Simulation summary

Task: estimate the HSEsol result for ordered AlP0.5As0.5(100) (No. 31) (5.9 Å film).
Answer: ionization potential 5.96 eV

Q: What does PW91 give for a two-dimensional (2D) nanosheet of 3R-molybdenum(IV) telluride (2 layers) (remark: doubtful)?
A: The ionization potential is 4.85 eV.
Experimentally, MoTe2 (P63/mmc) has an ionisation energy of 4.9 eV ((0001) face, photoemission).

Task: estimate the rVV10 result for a sheet of Ge2Sb4SeTe7 (Cm) (1 layer) (remark: doubtful).
Answer: ionization potential 4.71 eV

Q: What does HSE06@PBE give for a two-dimensional (2D) nanosheet of ordered In0.5Ga0.5Se (No. 160) (1 layer) (remark: doubtful)?
A: The ionization potential is 6.31 eV.

Task: estimate the LDA result for a two-dimensional (2D) nanosheet of BiSbSeTe2 (No. 160) (3 layers) (remark: doubtful).
Answer: ionization potential 5.19 eV

Task: estimate the HSE06@PBE result for Na4ZrCO6(100) (No. 5) (4.7 Å film).
Answer: ionization potential 5.41 eV

Task: estimate the PBEsol result for GST225(010) (No. 8) (12.2 Å film).
Answer: ionization potential 4.51 eV

Q: What does HSE06@PBE give for the (010) surface of Cd3SSeTe (Imm2) (4.4 Å film)?
A: The ionization potential is 5.90 eV.

Task: estimate the HSE06 result for a two-dimensional (2D) nanosheet of Zr8S12TeSe3.
Answer: ionization potential 6.20 eV

Task: estimate the PBEsol result for cadmium monoxide(100) (No. 136) (12.2 Å film).
Answer: ionization potential 5.67 eV

Task: estimate the LDA result for GaAlNAs(11-20) (No. 156) (5.3 Å film).
Answer: ionization potential 5.15 eV

Q: What does PBE+D3(BJ) give for the (11-20) surface of MgSiO3 (R3c) (9.7 Å film)?
A: The ionization potential is 6.40 eV.

Q: What does LDA give for In2GaAs2Sb(010) (No. 44) (6.4 Å film)?
A: The ionization potential is 4.69 eV.

Task: estimate the HSE06 result for InGaAlAs3(11-20) (No. 156) (6.2 Å film).
Answer: ionization potential 5.54 eV

Q: What does PBE give for the (010) surface of SnSi5C2 (Cm) (3.6 Å film)?
A: The ionization potential is 5.02 eV.

Task: estimate the r²SCAN result for Ga2BAsSb2(100) (No. 44) (4.0 Å film).
Answer: ionization potential 4.98 eV

Task: estimate the PBEsol result for α-germanium(II) telluride(11-20) (No. 160) (4.2 Å film).
Answer: ionization potential 4.67 eV

Q: What does PBEsol give for the (11-20) surface of InScO3 (P3m1) (10.1 Å film)?
A: The ionization potential is 4.45 eV.

Q: What does PBE give for a two-dimensional (2D) nanosheet of germanium(II) sulfide?
A: The ionization potential is 5.14 eV.

Q: What does PBEsol+D3(BJ) give for MgHg2S3(11-20) (No. 156) (8.2 Å film)?
A: The ionization potential is 5.94 eV.

Q: What does PBE give for a two-dimensional (2D) nanosheet of Sn2ZrPtS8?
A: The ionization potential is 6.42 eV.

Q: What does PBE give for the (010) surface of GaAlO3 (Cc) (8.4 Å film)?
A: The ionization potential is 7.01 eV.

Q: What does LDA give for orthorhombic plumbous fluoride(010) (7.7 Å film)?
A: The ionization potential is 6.92 eV.

Q: What does LDA give for AuInTe2(11-20) (No. 156) (9.1 Å film)?
A: The ionization potential is 5.12 eV.